Within r²SCAN, interstitial H near the interface of amorphous ZrO2 on amorphous Al2O3 (0.6 Å into the amorphous Al2O3 from interface 1, bonded to 1 O at charge +1, bonded to 2 Zr at charge -1) (remark: one site in one model; a metastable level in HSE06; the same calculation in HSE06 missed its lab check) is found to have a 0/-1 CTL referenced to the VBM of amorphous ZrO2 of 1.48 eV.

the aqueous cleavage of the Ti-N bond of Ti(OH)3-NHTi(OH)3 (a cluster model of the oxidised surface of a nitride of Ti) by two HF (3 further explicit waters, etchant at 1 mol/L, its parts already together, a path on which the metal first binds the new group) was studied in ωB97M-V/C-PCM//B3LYP-D4 (remark: this method missed its lab check; rough, as its top isn't a saddle; the metal has fewer neighbors than in many solids, so may react far more easily than its film; the metal may hold too few waters; ωB97M-V's barriers on metals are below measured ones; forms with a further bridge, which can be much lower, were left out), where its free energy of activation ΔG_act (25 °C, max. rise from reactants or any prior minimum) equals 38.8 kJ mol⁻¹ and its base-10 logarithm of the per-bond Eyring rate in s⁻¹ at 25 °C and a pre-associated etchant concentration of 1 mol L⁻¹ equals 6.0.

Within r²SCAN-D4/SMD//B3LYP-D4, the aqueous cleavage of the Si-N bond of Si(NHSiH3)2(OH)-NHSiH3 (a cluster model of silicon nitride) by water (helped by F⁻) (3 further explicit waters, etchant at 1 mol/L, associative path) (remark: this method missed its lab check; the change with temperature is unreliable; ωB97M-V's Si-N barriers are far below those from measured etch rates) is found to have a log10 of the per-bond transition state theory rate in s⁻¹ at 80 °C in 1 M etchant of -1.6.

free-standing 2H-WS2 monolayer with F at the S site was studied in HSE (remark: such sites, shapes and spins missed their lab check), where its μ_spin, net, at charge +1 equals 0.0 μB, its shortest F–W bond length, charge state +1 equals 2.20 Å, its Bader (QTAIM) charge of the F atom, q = +1 equals -0.73 e, its μ_spin, net, at charge 0 equals 1 μB, its shortest F–W bond length, charge state 0 equals 2.13 Å and its Bader (QTAIM) charge of the F atom, q = 0 equals -0.74 e.

N on O's site in wurtzite BeO (P63mc) (neutral, 1 unpaired electron) was studied in r²SCAN, where its N displacement from the ideal lattice site equals 0.13 Å.

orthorhombic WCl2 (Cmce, no. 64) was studied in RPBE//rev-vdW-DF2 (remark: not checked against measurements), where its formation free energy at 200 °C including harmonic vibrational contributions, with solid W and Cl2 gas at 1 bar as reference states equals -0.397 eV per atom, its formation free energy at 300 °C including harmonic vibrational contributions, with solid W and Cl2 gas at 1 bar as reference states equals -0.343 eV per atom and its formation free energy at 400 °C including harmonic vibrational contributions, with solid W and Cl2 gas at 1 bar as reference states equals -0.290 eV per atom.

Within HSE, the vacancy–vacancy complex (V_{O}–V_{O}) in cubic MgO (Fm-3m, no. 225) (lowest formation energy configuration for each q) (remark: not checked against measurements) is found to have a ΔV_rel (q = +1, EF = EV) of 4.5 Å^3 and a ΔV_rel (q = +1, EF = EC) of 14.8 Å^3.

Within HSE, the tetragonal polymorph of HfO2 (P42/nmc) with 12.5% of its cation sites taken by La and 12.5% by Ta (cell and ions relaxed to zero stress, single Hf24La4Ta4O64 SQS cell) (remark: not checked against measurements; the tetragonal cell is distorted, and is tetragonal only on average) is found to have a one third of the trace of the optical dielectric tensor of 4.45.

Within GGA-PBEsol, anatase TiO2 with 1 Zn for Ti and 2 Ta for Ti in 8 formula units (lowest arrangement found, stress-free, space group Cm, the ideal anatase cell's axes a ≤ b, single domain at 0 K and fixed strain) (remark: the same calculation in r2SCAN+rVV10 missed its lab check; the cell is polar, so this may be a frozen ferroelectric's response) is found to have a large-signal permittivity along a over ±1 MV/cm of 73.7, an induced polarization P_ind (1 MV/cm, E ∥ a) of 6.44 μC cm⁻² and a dielectric energy density under a field of 1 MV/cm applied along a of 2.79 J/cm³.

Within LAK ΔSCF on r²SCAN geometries, an O atom (neighbours Ga at 1.85 Å (which has 4 O), In at 2.09 Å (6 O), In at 2.10 Å (6 O)) in a-InGaZnO (In:Ga:Zn = 3:1:1) (pristine, quenched model 1) (remark: not checked against measurements; a learned potential made the glass) is found to have an O 1s BE shift vs. mean O BE of the defect-free film of -0.32 eV.

the asymmetric Σ17 61.9° (1 -5 5)/(-7 -1 1) GB in fluorite-type CoSi2 with interstitial C (MLIP stability rank 97/107 (rank 1 most stable), solute coverage 0.99 atoms/nm²) was studied in PBEsol + Landauer transport (remark: the same calculation in r2SCAN missed its lab check on pure metals' clean boundaries; may not be converged), where its excess specific resistance relative to the clean boundary equals 0.12 fΩ m², its ASR (area-specific resistance) equals 2.97 fΩ m², its mean reflection coefficient for electrons arriving from the (1 -5 5) grain equals 70.6 %, its mean reflection coefficient for electrons arriving from the (-7 -1 1) grain equals 70.4 % and its area-normalised Landauer conductance, G/A equals 0.2370 ×10¹⁵ S/m².

Within ωB97M-V//ωB97X-D3(BJ), gaseous ZrCl4(PMe3) (name: tetrachloro(trimethylphosphine)zirconium) is found to have an energy change of the cation on relaxation from the neutral geometry of -0.97 eV and an energy change on structural relaxation of the anion after vertical electron attachment of -0.45 eV.

Within CCSD(T)//ωB97X-D3(BJ), the gas-phase dissociative ionization e⁻ + Nb(O)H2 → NbH2 + O⁺ + 2 e⁻ (remark: not checked against measurements; some of this molecule's thresholds have a large triples correction) is found to have a 0 K thermochemical limit for the reaction of 21.46 eV.

One impact of a neutral 6.8 eV Xe atom on clean Pt(111) (impact at 45° to the surface normal on a slab at 0 K, incoming line at perpendicular distances of 1.09 and 1.00 Å from two uppermost Pt atoms, depth positive below the highest host atom and negative above) was studied in r²SCAN molecular dynamics (remark: one trajectory, not a mean), where its distance between the projectile and the closest atom at time 118.5 fs equals 2.14 Å, its distance between the projectile and the closest atom at time 142 fs equals 2.47 Å, its distance between the projectile and the closest atom at time 200 fs equals 3.30 Å, its distance between the projectile and the closest atom at time 227.9 fs equals 3.50 Å, its distance between the projectile and the closest atom at time 255.7 fs equals 3.78 Å and its distance between the projectile and the closest atom at time 311.6 fs equals 4.56 Å.

ligand-to-surface H transfer converting Ta(CH3CH(CH2)CH3)(CH3)3Cl* to Ta(CH3C(CH2)CH3)(CH3)3Cl* + H* on Al3Ta(110) (Al-terminated) was studied in optB88-vdW//rev-vdW-DF2 (remark: this method puts whole depositions too far uphill), where its reaction energy for separately adsorbed reactants and products equals 0.74 eV.

the gas-phase dissociation SiH2(py) → SiH(py) + H (py: pyridine) was studied in PBE0-D3(BJ)//ωB97X-D3(BJ) (remark: not checked against measurements), where its bond cleavage energy at 0 K equals 2.86 eV.

Within RPBE ΔSCF on r²SCAN+rVV10 geometries, a C atom (bonded to 3 H and Si; one of 5 alike) of intact adsorbed SiMe3(NHSiMe3) on bare W(110) (coverage 0.88 per nm²) (remark: its lab check passed, but had no case like this; at best metastable, as a reacted form is lower; the hole is probably overscreened in this small cell; a charge-transfer final state, so the main line may lie higher) is found to have a C 1s BE (vs. EF, one-point calibration to experiment) of 285.03 eV.

Within GGA-PBEsol, N at the (11-21)[1-100] symmetric tilt grain boundary in hcp Ru (one solute atom per 0.84 nm²) (remark: the same calculation in r2SCAN missed its lab check) is found to have a ΔE_seg for the lowest-energy segregation site, bulk Ru interstitial reference (negative = attractive) of -0.53 eV.

The Al–As complex (Al_{Si}–As_{Si}) in alpha-quartz SiO2 (charge +1, spin 1/2, about C1 symmetry, nucleus: O with 1 Si at 1.68 Å and 1 Al at 1.81 Å, with the most spin) was studied in HSE (remark: HSE06, which gave the structure, may spread the hole too far), where its oxygen-17 hyperfine interaction tensor eigenvalue closest to zero equals 64.5 MHz, its oxygen-17 hyperfine interaction tensor eigenvalue with the middle absolute value equals 65.0 MHz, its oxygen-17 hyperfine interaction tensor eigenvalue farthest from zero equals -258 MHz and its core correction A1c to the ¹⁷O Fermi-contact hyperfine coupling equals 90.0 MHz.

an isolated neutral Ti–Ag atom pair (lowest state found, impact parameter b = 0, vs. Ecm) was studied in scalar-relativistic LDA (remark: not checked against measurements), where its classical turning point at 1 eV equals 1.827 Å, its classical turning point at 3 eV equals 1.721 Å, its classical turning point at 10 eV equals 1.525 Å, its classical turning point at 30 eV equals 1.304 Å, its classical turning point at 100 eV equals 1.043 Å and its classical turning point at 300 eV equals 0.813 Å.

a freestanding (011)-oriented HfO2 thin film 8 cation layers thick, cut from the ferroelectric orthorhombic Pca2_1 phase (peroxide-type oxygen adsorption on both sides, 3 O per side per 37 Å² cell, polar c-axis) was studied in r²SCAN+rVV10 (remark: not checked against measurements), where its projection of the mid-slab polar displacement onto its bulk direction, normalized by the bulk magnitude equals 61 %, its absolute in-plane polar displacement of the cations with respect to the anions at mid-film equals 0.188 Å and its polar displacement Δz (cation minus anion) in the central layers of the slab, toward the positive surface equals 0.059 Å.

Within PW6B95-D3(BJ)//ωB97X-D3(BJ), the gas-phase reaction Si(CH3)2(N(CH3)2)2 + SiH(NH2)3 → SiH(CH3)2(N(CH3)2) + Si(NH2)3(N(CH3)2) (second reactant: a molecular model of a hydride on nitride; surface modeled: silicon nitride) (remark: not checked against measurements) is found to have an enthalpy barrier at 298 K with respect to the free reactants on the singlet potential energy surface of 83.7 kJ mol⁻¹.

Within HSE06 on r²SCAN+rVV10 geometries, layered hexagonal (held flat) Al0.75Sc0.25N with Ca on 2.08% of the cation sites and Hf on 2.08% of the cation sites (stress-free, one quasi-random Al34Sc12HfCaN48 cell) (remark: not checked against measurements) is found to have a VBM relative to wurtzite, aligned at the anions of 1.16 eV and a conduction band edge position relative to the wurtzite conduction band edge, aligned at the anions of -0.47 eV.

Te on Si's site in diamond cubic Si (Fd-3m) (charge +1, spin 1/2, about Td symmetry, nucleus: Si with 4 Si at 2.35 to 2.36 Å, 3.64 Å from the atom with the most spin, mean of 12 alike) was studied in PBEsol on HSE06 geometries (remark: probably depends on the cell's size; sensitive to the k-mesh; the isotropic part lacks core polarization), where its ²⁹Si a_iso equals -4.95 MHz and its ²⁹Si anisotropic hyperfine parameter b (with A∥ = a + 2b) equals -0.23 MHz.